DFT results

tetragonal KLiSeO4 [I-4m2] by r²SCAN (remark: doubtful: a missing or small moment may come from starting with too little spin, or none) → energy relative to the F-43m order 731.9 meV/atom
orthorhombic SnSiO4 [Pmma] by r²SCAN → energy relative to the F-43m order 33.22 meV/atom
cubic ZrPdCuIn [P-43m] by r²SCAN (remark: doubtful) → energy relative to the F-43m order 0.886 meV/atom
tetragonal MgLaYAl [P42/mmc] by revTPSS (remark: doubtful: it includes the strain energy of another functional's geometry) → energy relative to the F-43m order 19.40 meV/atom
ZrIrCuAl [P-43m] by SCAN (remark: doubtful: it includes the strain energy of another functional's geometry) → energy relative to the F-43m order 67.93 meV/atom
LiZrNiIn [P-43m] by HISS+SOC (remark: doubtful: it includes the strain energy of another functional's geometry) → energy relative to the F-43m order 207.7 meV/atom
tetragonal NaSrHfNbO6 [P42/mmc] by TPSSh (remark: doubtful: it includes the strain energy of another functional's geometry) → energy relative to the F-43m order 6.337 meV/atom
tetragonal HfMnRhFe [P4/nmm] by r²SCAN (remark: doubtful: it includes the strain energy of another functional's geometry) → energy relative to the F-43m order 65.42 meV/atom
cubic AgSnBi [P-43m] by PBEsol (remark: doubtful) → energy relative to the F-43m order -2.986 meV/atom
MgScCuZn [P4/nmm] by PET-MAD-S 1.6 (machine-learned potential) → energy relative to the F-43m order 45.57 meV/atom
tetragonal LiZrCoPb [P4/nmm] by r2SCAN+rVV10 (remark: doubtful: a missing or small moment may come from starting with too little spin, or none) → energy relative to the F-43m order 167.5 meV/atom
tetragonal MnRhCoAl [P42/mmc] by HSE06 (remark: doubtful: it includes the strain energy of another functional's geometry) → energy relative to the F-43m order 29.61 meV/atom